PBE run on ordered ZnS₀.₅Se₀.₅ in P4̄m2, No. 115 finished: energy per atom referenced to the R3m atomic arrangement = -2.514 meV/atom